Computed values

Pt$_3$Si (space group I4/mcm, tetragonal)
functional: r²SCAN
DOS at E$_F$: 0.19 per eV per atom

MoNd$_3$O$_7$ (space group P2$_1$2$_1$2$_1$, orthorhombic)
functional: r2SCAN+U
maximum atomic-sphere spin moment excluding 4f moments: 0.49 μ_B
splitting between spin-up and spin-down bands averaged over the top 1 eV of filled states: 0.002 eV
splitting between spin-up and spin-down bands averaged over the bottom 1 eV of empty states: 0.005 eV
energy of the lowest competing magnetic order relative to the lowest altermagnetic order: 0.3 meV per magnetic atom

Co$_3$Hf$_2$Ni$_4$ (space group Fmmm, orthorhombic)
functional: r²SCAN
unscreened plasma frequency: 2.95 eV
Fermi velocity v$_F$ (rms): 2.41 ×10⁵ m/s
bulk resistivity × electron mean free path: 14.9 ×10⁻¹⁶ Ω m²
minimum unscreened plasma frequency: 2.52 eV
ω$_p$,max: 3.29 eV
resistivity scaling figure of merit ρλ for the best axis: 12.0 ×10⁻¹⁶ Ω m²

MnPdPt$_2$ (space group P4/mmm, tetragonal)
functional: r²SCAN
remark: metallic, and in good metals electrons carry most of the heat
Pugh ratio (K/G): 2.51
v$_l$: 4.48 km/s
transverse sound velocity: 2.28 km/s
mean acoustic wave velocity: 2.56 km/s
T$_D$: 310 K
κ$_{min}$: 0.83 W/(m·K)

SbSe (space group Imm2)
functional: r2SCAN+rVV10
real part of the relative permittivity at 633 nm: 12
imaginary part of the relative permittivity at 633 nm: 13

double perovskite Gd$_2$MgO$_6$Ti
functional: r2SCAN shifted to the HSE06 gap
threshold energy for direct absorption of 1 per micrometer: 5.15 eV
theoretical absorption edge offset above E$_g$: 0.13 eV
threshold energy for direct absorption of 10 per micrometer: 5.30 eV
direct absorption coefficient at 589 nm: 0.00 per μm
ideal solar cell efficiency for a 0.5 μm thick absorber with direct absorption only: 0.0 %

ordered ScAs$_{0.2}$P$_{0.8}$ (space group I4/m, tetragonal)
functional: r²SCAN
bare Drude plasma energy: 2.69 eV
first (lowest) plasmon energy: 0.64 eV
transparency bandwidth above the plasmon resonance: 0.00 eV
solar absorptance α$_s$ (opaque): 58 %
daylight transmission at 10 nm thickness: 32 %
width of the hyperbolic frequency range: 0.00 eV

KNaPdTe$_2$ (space group Cmc2$_1$, orthorhombic)
functional: r2SCAN+rVV10
electric field gradient V$_{zz}$ at K: 0.85 ×10²¹ V/m²
K-site field-gradient asymmetry parameter: 0.79
K quadrupolar coupling magnitude: 1.24 MHz
highest nuclear quadrupole resonance frequency of potassium: 0.683 MHz
electric field gradient V$_{zz}$ at Na: -0.68 ×10²¹ V/m²
Na-site field-gradient asymmetry parameter: 0.80